Simulation summary

1. Pb₄Al₄Pd₃Ni (P-43m, no. 215): PET-OMat-S (machine-learned potential) bulk modulus 86 GPa
2. AlInCu₂Ni₂Ti₂ (P-4m2, no. 115): r2SCAN+rVV10 density of states within about 0.4 eV of the Fermi level 0.484 states/eV per atom
3. Al₃Ga₃NAs₅ (Pm, no. 6): DFT (r2SCAN) lattice constant a 5.398 Å, lattice constant b 3.852 Å, lattice constant c 11.71 Å
4. In2Si2O7 (C2/m), Mo substituting for In, 1 in 6: r2SCAN+rVV10 substitution energy 0.9 eV
5. Rh₃Ru(311) slab (Pm-3m, no. 221), film thickness 9.1 Å: hybrid DFT (HSE06) work function 4.8 eV
6. Al₄PtSi (R-3m, no. 166): N12 (remark: doubtful: it includes the strain energy of another functional's geometry) formation energy -0.4 eV/atom
7. ZrTiMn4 (P-3m1), (10-10) surface, 12.4 Å film: DFT (PBEsol) surface energy 2.8 J/m2
8. AlFeRu₂ (R-3m, no. 166), Mn_{Fe}, 1/8 substitution: DFT (PBEsol) lattice constant a 4.174 Å, lattice constant c 10.22 Å, mean distance from the doped site to its 8 nearest neighbours 2.556 Å, change in volume per atom 0.009 %